DFT results

At the r2SCAN level, LiCuGa2Se4 in I-4 (+1.5% uniaxial strain along [110]) shows an ε(0) of 9.6.
At the PBEsol level, AlPOTeSe2 in P1, no. 1 shows an ε(0) of 9.9.
At the PBEsol level, SrGa2O4 (strontium gallate) in P21, no. 4 (lattice fixed to that of SrAl2O4) shows an ε(0) of 9.2. In the lab, unstrained SrGa2O4 (P21/c) shows a static permittivity of 9.2 (ceramic, microwave frequency, sintered at 1275 C).
According to r2SCAN, La2YCuO6 in P2/m, no. 10 has an ε(0) of 23.3.
According to PBEsol, GaScIn2N4 in Cm, no. 8 has an ε(0) of 58.8.
According to PBEsol+D4, KBrCl2 in P63/mmc (on the lattice of RbBrCl2) has an ε(0) of 6.7.
At the PBEsol level, BaCaSbBr in R-3m, no. 166 shows an ε(0) of 11.1.
At the PBEsol level, KAuO2 (potassium aurate) in Cmcm, no. 63 shows an ε(0) of 6.3.
According to r2SCAN+D3(BJ), ceria (CeO2) in Fm-3m (+3% shear strain between [001] and [110]) has an ε(0) of 27.6. As measured, unstrained CeO2 (cubic, Fm-3m) has a static permittivity of 26.
According to r2SCAN, SrO2 (strontium peroxide) in Cmcm, no. 63 has an ε(0) of 6.4.
According to PBEsol, Na3TlI4 in Cmmm, no. 65 has an ε(0) of 9.8.
According to PBEsol, Na2LiSe3 in Cm, no. 8 (remark: doubtful) has an ε(0) of 12.7.
At the r2SCAN level, FrRbNa2OBr2 in I4mm shows an ε(0) of 6.6.
According to PBEsol, Ga2SeTe2 in Cc, no. 9 (biaxially strained by -1.5% in the (010) plane, cell otherwise fixed) (remark: doubtful) has an ε(0) of 14.0.
At the PBEsol level, KLaTe2 in R-3m shows an ε(0) of 13.0.
At the PBEsol+U+D3(BJ)-ATM level, Sr2TiSnO6 in I4/m, no. 87 shows an ε(0) of 26.5.